Computed values

We ran r²SCAN+rVV10 on Sc$_{3}$Te$_{4}$ [R3m, No. 160] and found that its elastic shear modulus is 18.0 GPa, its Young's modulus E is 45.9 GPa, its Poisson ratio (ν) is 0.28, its calculated density is 5.33 g/cm³, its bulk modulus −V(∂P/∂V) is 33.2 GPa and its universal anisotropic index is 1.4.
We ran r²SCAN+U+rVV10 on CH$_{7}$ClCuN$_{2}$O$_{6}$ [Pnma, No. 62] and found that its average Bader volume of Cu is 10.3 Å^3, its average Bader volume of C is 5.3 Å^3, its average Bader volume of O is 15.7 Å^3, its average Bader volume of N is 14.7 Å^3, its average Bader volume of H is 3.7 Å^3 and its average Bader volume of Cl is 5.5 Å^3.
When Cm(OH)$_{2}$F [P2$_{1}$/m, No. 11] is calculated with r2SCAN meta-GGA, the electron effective mass m* is 0.56 m_0.
When PtNi$_{3}$Y$_{2}$P$_{4}$ [P$\bar{4}$m2, No. 115] is calculated with r2SCAN meta-GGA, the electric field gradient V$_{zz}$ at Y is -1.39 ×10²¹ V/m² and the asymmetry parameter η of the Y EFG tensor is 0.32.
We ran r2SCAN meta-GGA on GaPr [Cmcm, No. 63] and found that its real part of the dielectric function at 633 nm is 4.0 and its Im(ε) at 633 nm is 14.
When C$_{8}$H$_{6}$FNO [P2$_{1}$, No. 4] is calculated with r²SCAN+rVV10 shifted to the HSE06 gap, the direct optical absorption onset E$_{onset}$ at 1 μm⁻¹ is 4.34 eV, the calculated E$_{onset}$ − E$_{g}$ is 0.29 eV, the direct optical absorption onset E$_{onset}$ at 10 μm⁻¹ is 4.58 eV, the linear absorption coefficient (direct transitions, 589 nm) is 0.00 per μm and the ideal PCE at 0.5 μm absorber thickness (direct transitions only) is 0.0 %.
When Co$_{2}$Zr$_{2}$Hf [P4/mbm, No. 127] is calculated with r2SCAN meta-GGA, the distance between the nearest zirconium and cobalt atoms is 2.68 angstrom and the distance between the nearest hafnium and cobalt atoms is 2.85 angstrom.
When PtMo$_{2}$Ti$_{3}$ [P4/mmm, No. 123] is calculated with r2SCAN meta-GGA, the atomic volume is 15.7 Å3/atom.
We ran r²SCAN+rVV10 on K2TiOSe2 [C2/m] and found that its electron effective mass in a direction tilted 13 degrees from the perpendicular to the ab plane is 4.1 m_0, its electron effective mass along the b axis is 17 m_0 and its electron effective mass at 13° from the a axis is 28 m_0.
When UNa$_{2}$F$_{6}$ [P321, No. 150] is calculated with r²SCAN+U, the magnitude of m$_{s}$(U) with SOC is 1.57 Bohr magnetons.
We ran r2SCAN meta-GGA on In$_{3}$Pd$_{2}$RhMg$_{3}$ [P$\bar{6}$2m, No. 189] and found that its electric field gradient V$_{zz}$ at Mg is -0.41 ×10²¹ V/m², its asymmetry parameter η of the Mg EFG tensor is 0.36, its Mg quadrupolar coupling magnitude is 1.95 MHz, its highest nuclear quadrupole resonance frequency of magnesium is 0.571 MHz, its electric field gradient V$_{zz}$ at Rh is 3.15 ×10²¹ V/m² and its asymmetry parameter η of the Rh EFG tensor is 0.00.
When PuNiIr [Imma] is calculated with r2SCAN meta-GGA, the mean Bader effective charge Q$_{B}$ of Pu is 1.21 e, the mean Bader effective charge Q$_{B}$ of Ni is -0.20 e and the mean Bader effective charge Q$_{B}$ of Ir is -1.01 e.
We ran r2SCAN meta-GGA on Sc2AgAl2 [P4/mbm] and found that its mean Bader effective charge Q$_{B}$ of Sc is 1.43 e, its mean Bader effective charge Q$_{B}$ of Ag is -1.90 e and its mean Bader effective charge Q$_{B}$ of Al is -0.47 e.
We ran r2SCAN meta-GGA on SrMgRhGe2 [I-4m2] and found that its formation energy is -0.57 eV atom⁻¹.
When Na2W4O13 [C2/m] is calculated with HSE06 hybrid DFT, the calculated E$_{gap}$ is 2.55 eV. When Na2W4O13 (P-1) is measured, the band gap is 3.1 eV.
When Ga$_{8}$Pd$_{4}$La [I4/mmm, No. 139] is calculated with r2SCAN meta-GGA, the distance between the nearest palladium and gallium atoms is 2.62 angstrom, the shortest Ga–Ga bond length is 2.63 angstrom and the distance between the nearest lanthanum and gallium atoms is 3.12 angstrom.
When Ba3Ga2Al3 [Cmcm] is calculated with r2SCAN meta-GGA, the electron occupation of the 3p subshell per aluminum atom is 2.5 and the band center ε_3p − E$_{F}$ of occupied Al states is -2.04 eV.
When TbCeRb$_{2}$Se$_{4}$ [P2/m, No. 10] is calculated with r²SCAN+rVV10, the spacing between the uppermost valence band and the next one of like spin is 1.48 eV and the magnitude of the VBM offset between spin channels is 1.49 eV.
When Ga$_{2}$Ni$_{6}$Zr$_{3}$ [Im$\bar{3}$m, No. 229] is calculated with r2SCAN meta-GGA (remark: metallic, and in good metals electrons carry most of the heat), the bulk/shear modulus ratio is 2.10, the compressional wave velocity is 5.69 km s⁻¹, the transverse acoustic velocity is 3.07 km s⁻¹, the mean acoustic wave velocity is 3.43 km s⁻¹, the Debye characteristic temperature is 422 K and the minimum lattice thermal conductivity κ$_{min}$ is 1.1 W m⁻¹ K⁻¹.
We ran r²SCAN+rVV10 on C$_{4}$H$_{12}$N$_{2}$O$_{8}$P$_{2}$Zn$_{2}$ [P$\bar{1}$, No. 2] and found that its m*$_{DOS}$,h is 14 m_0, its effective density of states in the valence band at 300 K is 1.3e+21 cm⁻³ and its splitting of the top two valence bands is 0.05 eV.
We ran r2SCAN meta-GGA on the 99Ru Mössbauer parameters of Ru$_{4}$CrNb$_{5}$ [P4/mmm, No. 123] and found that its average Mössbauer isomer shift (IS) referenced to ruthenium metal is 0.03 mm/s.
When RhRuCa$_{2}$Ge$_{2}$ [P$\bar{4}$m2, No. 115] is calculated with r2SCAN meta-GGA, the real part of the dielectric function at 633 nm is 2.3 and the Im(ε) at 633 nm is 17.
When YBiMg2O6 [R3] is calculated with r2SCAN meta-GGA, the m$_{h}$* (ab plane) is 6.8 m_0 and the effective hole mass along the crystallographic c axis is 6.8 m_0.
When CuSbSe$_{2}$ [Pm, No. 6] is calculated with r²SCAN+rVV10, the density of states at the Fermi level is 0.025 per eV per atom.